crystal & theory & remark & activation barrier from the adsorbed reactant [eV] \\
\hline
reaction MoCp(CO)(NO)* → MoCp(NO)* + CO* on Mo(110) & optB88-vdW//rev-vdW-DF2 & the same calculation in rev-vdW-DF2 missed its lab check & 0.86 \\
surface reaction CH3C(CH)(O)C(CH)CH2_ads → CH3C(O)C(CH)CH2_ads + CH_ads over Ru(10-11) & r²SCAN+rVV10//rev-vdW-DF2 & the same calculation in rev-vdW-DF2 missed its lab check & 0.53 \\